Computed values

Task: estimate the HSE06@PBE result for ordered Hf0.5Zr0.5O2 (space group P21/c, No. 14).
Answer: calculated smallest direct gap 5.591 eV